r2SCAN run on Sc4GeTe3 (P2/c), (010) surface finished: specific surface energy = 0.7 J m-2
r2SCAN+rVV10 run on La5Sb4Te (Immm), (001) surface finished: specific surface energy = 0.9 J m-2
r2SCAN+rVV10 run on Ta3Ni7 (#2), (01-1)-oriented surface, without spin polarization finished: specific surface energy = 2.9 J m-2
r2SCAN run on Fe3InSi2 (#191), (11-21)-oriented surface finished: specific surface energy = 1.5 J m-2
r2SCAN+U+rVV10 run on perovskite CaMnO3 (#62), (120)-oriented surface finished: specific surface energy = 1.8 J m-2
r2SCAN run on Sc2GaP (#63), (010)-oriented surface finished: specific surface energy = 1.0 J m-2
r2SCAN+rVV10 run on Ca2CdSe3 (Cc), (22-1) surface finished: specific surface energy = 0.6 J m-2
r2SCAN+rVV10 run on Ga2BiAs (#122), (116)-oriented surface finished: specific surface energy = 0.7 J m-2
r2SCAN run on HfCoGe (#62), (112)-oriented surface finished: specific surface energy = 2.0 J m-2
r2SCAN run on K3NaRu2O8 (#15), (112)-oriented surface finished: specific surface energy = 0.3 J m-2
r2SCAN run on Th2Cu2Sn (#127), (201)-oriented surface finished: specific surface energy = 1.2 J m-2
r2SCAN run on LiCuZrTe3 (#62), (201)-oriented surface (remark: perhaps lowered by a distortion) finished: specific surface energy = 0.3 J m-2
r2SCAN run on perovskite NdScO3, (121)-oriented surface finished: specific surface energy = 1.3 J m-2
r2SCAN run on LiCuIn2Te4 (#82), (100)-oriented surface finished: specific surface energy = 0.6 J m-2
r2SCAN run on Ru4Rh5 (I4/mmm), (110) surface finished: specific surface energy = 2.9 J m-2
r2SCAN run on monazite-type BiPO4 (P21/c), (011) surface finished: specific surface energy = 0.5 J m-2